- Mg3ZnSeTe2S (space group Pm): DFT (LDA) (remark: doubtful: it includes the strain energy of another functional's geometry) excess enthalpy over a mechanical mixture of Pmm2 ZnMg3SeTe3 and Pmm2 ZnMg3SeS3 19.20 meV atom⁻¹